r²SCAN+rVV10 predicts that a Cl atom (bonded to 3 Ir of the surface; one of 2 alike) of the adsorbed product of the step TiCl3* → TiCl2* + Cl* (earlier: TiCl4 dissociates at its bond to Cl) on adsorbate-free Ir(111) (coverage 0.98 per nm²) (remark: the product may have lower forms) has a shortest bond length Cl-Ir (to the surface) of 2.44 Å, a longest bond length Cl-Ir (to the surface) of 2.55 Å and a height above the adsorbate-free surface's top heavy atom of 1.9 Å.